compound  symmetry  system  measured  method  remark  result
Ag$_4$Zn$_2$Al intermetallic  No. 139  -  -  DFT (PBEsol)  -  density of electronic states g(E) within roughly 0.2 eV on either side of the Fermi level 0.281 states/eV per atom; Hill shear modulus 30.76 GPa; VRH Young's modulus 83.78 GPa; C11 155.6 GPa; C12 60.75 GPa; C13 91.76 GPa
Sc$_3$Zn$_2$Ga intermetallic  No. 164  +1.6% (0001) biaxial strain, out-of-plane dimension fixed  -  r2SCAN meta-GGA  -  density of electronic states g(E) within roughly 0.2 eV on either side of the Fermi level 0.690 states/eV per atom; strain-induced change in total energy 6.263 meV/atom; half-trace of the in-plane stress tensor (compression negative) 3.287 GPa
cobalt telluride (CoTe$_5$)  No. 10  P = 3 GPa  -  HSE06 hybrid DFT  without LO-TO splitting  maximum zone-center phonon frequency (no LO-TO splitting) 245 cm^-1
CsRb5C2O6F2  Pm  -  -  r2SCAN+D3(BJ)-ATM  -  m$_e$* 0.55 m_e
sodium aluminum sulfide (NaAlS$_2$)  No. 122  -  -  r2SCAN meta-GGA  -  ρ 2.103 g/cm3; mean nearest-neighbor separation 2.387 Å; unit-cell parameter a 6.280 Å; c lattice constant 9.136 Å; ⟨d⟩ from the Na site to its 4 NNs 2.781 Å
iron chromium sulfide (FeCr$_2$S$_4$)  No. 12  under biaxial strain of -0.8% in the (001) plane  -  r2SCAN meta-GGA  -  density of electronic states g(E) within roughly 0.2 eV on either side of the Fermi level 0.571 states/eV per atom; strain-induced change in total energy 1.463 meV/atom; half-trace of the in-plane stress tensor (compression negative) -2.258 GPa
tungsten aluminum sulfide (WAlS$_4$)  No. 12  -  -  r2SCAN meta-GGA  -  lowest Γ-point phonon frequency excluding acoustic modes (imaginary reported as negative) 87.65 cm^-1
calcium iron arsenide (CaFe$_2$As$_2$)  No. 164  -  -  PBEsol+DMFT  not the ground state  largest persistent d-electron local moment in the paramagnet 2.259 μ_B; largest instantaneous d-shell moment m$_{inst}$ 2.591 μ_B
FeCdSn$_2$SbAs$_3$  No. 8  -  -  MS1  not the ground state; doubtful: it includes the strain energy of another functional's geometry  E$_f$ 0.0 eV per atom
zinc oxide (ZnO)  -  under biaxial strain of -0.8% in the (11-20) plane  unstrained ZnO (wurtzite, P63mc): band gap = 3.35 eV (300 K, direct)  HSE06 hybrid DFT  -  theoretical lowest direct band-gap energy E$_{dir}$ 2.347 eV
Ta$_3$WCo$_2$ intermetallic  No. 42  +1.5% (001) biaxial strain, out-of-plane dimension fixed  -  DFT (PBEsol)  -  density of electronic states g(E) within roughly 0.2 eV on either side of the Fermi level 0.883 states/eV per atom; strain-induced change in total energy 11.29 meV/atom; half-trace of the in-plane stress tensor (compression negative) 7.890 GPa
Ga$_3$Al$_2$AsP$_4$  No. 44  -  -  DFT (PBEsol)  -  theoretical lowest direct band-gap energy E$_{dir}$ 1.426 eV
MoW2Ru9  P-3m1  -  -  mBEEF  -  cell volume per atom 14 Å^3/atom
W$_2$Mo$_2$Si$_7$Ge  No. 107  -  -  r2SCAN meta-GGA  -  density of electronic states g(E) within roughly 0.4 eV on either side of the Fermi level 0.107 states/eV per atom
Ni$_2$CuAl intermetallic  No. 139  under biaxial strain of +1% in the (001) plane  -  rev-vdW-DF2  -  cell volume per atom 12 Å^3/atom
MgAgAl intermetallic  No. 63  -  -  EAM (force field)  -  lowest Γ-point phonon frequency excluding acoustic modes (imaginary reported as negative) 45.47 cm^-1
Mg2NiCu  Fm-3m  -  -  vdW-DF2  -  cell volume per atom 15 Å^3/atom
CuIn$_2$SbSe$_2$  No. 119  -  -  SOGGA  -  Hill shear modulus 18.96 GPa; VRH Young's modulus 51.09 GPa; C11 90.87 GPa; C12 33.45 GPa; C13 47.83 GPa; C33 64.35 GPa
CuAgCdSiSe2Te2  P1  -  -  mBJ  -  directionally averaged hole effective mass (harmonic mean) 0.415 m_e
BaCu2SiS4  I-42m  -  -  mBJ  -  m$_e$* 0.54 m_e
MoPd$_6$Al intermetallic  No. 123  -  -  PET-OMat-S (machine-learned potential)  without LO-TO splitting  maximum zone-center phonon frequency (no LO-TO splitting) 220 cm^-1
SrCaAuBi intermetallic  No. 216  -  -  DFT (PBEsol)  -  cell volume per atom 28 Å^3/atom
KMgAsCl$_6$  No. 149  with the lattice vectors of KMgSbCl$_6$  -  B3PW91  -  theoretical E$_g$ 4.8 eV
MgCd$_3$S$_2$Se$_2$  No. 160  under biaxial strain of +2% in the (0001) plane  -  PET-OMat-S (machine-learned potential)  -  strain-induced change in total energy 6.254 meV/atom; half-trace of the in-plane stress tensor (compression negative) 2.248 GPa